We ran hybrid DFT (HSE06) on the point defect Ni_{i} in lanthanum-oxygen glass (40 at.% La and 60 at.% O) (remark: this method failed its lab check; a learned potential made the glass; the carrier often lies away from the defect) and found that its site-to-site standard deviation of the ε(+4/+3) transition level relative to the valence band maximum is 0.41 eV and its site-to-site standard deviation of the ε(+4/+2) transition level relative to the valence band maximum is 0.16 eV.
When Yb3Ge5 on AlAs(001) is calculated with DFT (r2SCAN), the interfacial energy σ is 0.05 J/m^2.